DFT results

Na2Mg3Cl8 (R-3m) | PET-MAD corrected by r2SCAN+rVV10 | heat of fusion per mass 307 kJ/kg